Calculated properties

Task: estimate the PBE0-D3(BJ)/SMD//B3LYP-D4 result for the wet-etch step in which liquid water breaks the Si-H bond of the silicon model cluster SiH(SiH3)2-H (neat H₂O, 3 added explicit H₂O, direct route other than the lowest-lying one located, no intermediate adduct) (remark: this method missed its lab check).
Answer: Δ‡G at 25 °C (greatest increase from the reactants or any preceding local minimum) 119.0 kJ/mol

Q: What does ωB97M-V/C-PCM//B3LYP-D4 give for the aqueous cleavage of the Si-O bond of Si(OH)2-O in the ring Si(OH)2O(Si(OH)2O) (a cluster model of strained SiO2) by acid hydrolysis with H3O⁺ (plus 3 explicit H2O, etchant conc. 1 M, proceeding associatively on a path other than the lowest found) (remark: this method missed its lab check; probably too high, as the hydronium must stay beside the bond)?
A: The Δ‡G at 25 °C (greatest increase from the reactants or any preceding local minimum) is 72.9 kJ/mol.

Q: What does LC-ωPBE-D3(BJ)/SMD//B3LYP-D4 give for the reaction of Si(OH)3-OH with H3PO4 in water that breaks the Si-O bond (3 added explicit waters, c(etchant) = 1 mol/L, along the associative path) (remark: this method missed its lab check)?
A: The Δ‡G at 25 °C (greatest increase from the reactants or any preceding local minimum) is 59.8 kJ/mol and the log10 of the per-bond transition state theory rate in s⁻¹ at 25 °C in 1 M etchant is 2.3.

Q: What does PBE0-D3(BJ)/SMD//B3LYP-D4 give for the oxidation of the Si-Si bond in the silicon cluster model SiH2(OH)-Si(OH)3 by H2O2 in aqueous solution (with 3 extra water molecules treated explicitly, 1 mol L⁻¹ etchant, oxidation via a multistep mechanism) (remark: this method missed its lab check)?
A: The Δ‡G at 25 °C (greatest increase from the reactants or any preceding local minimum) is 73.7 kJ/mol and the log10 of the per-bond transition state theory rate in s⁻¹ at 25 °C in 1 M etchant is -0.1.

Q: What does LC-ωPBE-D3(BJ)/SMD//B3LYP-D4 give for the aqueous cleavage of the In-O bond of In(OH)F(H2O)-OIn(OH)2(H2O) (a cluster model of In2O3) by F⁻ (3 further explicit waters, etchant at 1 mol/L, a path on which the metal first binds the new group) (remark: this method missed its lab check; rough, as its top isn't a saddle; the metal has fewer neighbors than in many solids, so may react far more easily than its film; the metal may hold too few waters; ωB97M-V's barriers on metals are below measured ones; forms with a further bridge, which can be much lower, were left out)?
A: The Δ‡G at 25 °C (greatest increase from the reactants or any preceding local minimum) is 32.6 kJ/mol and the log10 of the per-bond transition state theory rate in s⁻¹ at 25 °C in 1 M etchant is 7.1.

Task: estimate the ωB97M-V/SMD//B3LYP-D4 result for the aqueous cleavage of the Si-O bond of Si(CH2Cl)(OH)2-OSiH3 (a cluster model of a low-k film or a silane's monolayer) by acid hydrolysis with H3O⁺ (plus 3 explicit H2O, etchant conc. 1 M, proceeding associatively on a path other than the lowest found) (remark: this method missed its lab check; probably too high, as the hydronium must stay beside the bond).
Answer: Δ‡G at 25 °C (greatest increase from the reactants or any preceding local minimum) 102.1 kJ/mol

Q: What does ωB97M-V/SMD//B3LYP-D4 give for the aqueous cleavage of the In-O bond of In(OH)F(H2O)-OIn(OH)2(H2O) (a cluster model of In2O3) by H2O2 (keeping its O-O bond) (3 further explicit waters, etchant at 1 mol/L, an alternative to the lowest path found, a path on which the metal first binds the new group) (remark: this method missed its lab check; the metal has fewer neighbors than in many solids, so may react far more easily than its film; the metal may hold too few waters; ωB97M-V's barriers on metals are below measured ones; forms with a further bridge, which can be much lower, were left out)?
A: The Δ‡G at 25 °C (greatest increase from the reactants or any preceding local minimum) is 56.4 kJ/mol.

Task: estimate the ωB97M-V/SMD//B3LYP-D4 result for the aqueous oxidation of the Si-Si bond of SiH2(OH)-Si(SiH3)(GeH3)2 (a cluster model of SiGe) by HO2⁻ (with 3 extra water molecules treated explicitly, 1 mol L⁻¹ etchant, oxidation via a multistep mechanism) (remark: this method missed its lab check).
Answer: Δ‡G at 25 °C (greatest increase from the reactants or any preceding local minimum) 27.9 kJ/mol, log10 of the per-bond transition state theory rate in s⁻¹ at 25 °C in 1 M etchant 7.9 and log k2 (Eyring, per bond, k2 in M⁻¹ s⁻¹, 25 °C, infinite dilution) 8.9